Calculated properties

r2SCAN+rVV10 gives the reaction SnCl2(g) + H* → SnHCl2* (insertion in a surface bond) at a surface Si atom on Si(110) covered with adsorbed hydrogen (in-plane supercell area of 1.25 nm²) a μz(TS) − μz(initial surface) per cell with z pointing out of the surface of -0.55 e Å, a TS partial charge on the reacting Si atom (Hirshfeld partitioning) of 0.07 e, a TS partial charge on the reacting H atom (Hirshfeld partitioning) of -0.11 e, a TS partial charge on the reacting Sn atom (Hirshfeld partitioning) of 0.32 e and a change in the cell's outward dipole (with the products adsorbed, from the surface before the step) of -0.52 e Å.